Calculated properties

With r²SCAN on HSE06 geometries, we obtain for a nearest-neighbor Oᵢ–Pt_Si pair in silicon (Si) (charge -1, spin 1/2, about Cs symmetry, nucleus: Si with 4 Si at 2.36 to 2.37 Å, 5.92 Å from the atom with the most spin, mean of 2 alike) (remark: sensitive to the k-mesh) an integrated spin magnetization in the atom's Voronoi volume of 0.035 electrons.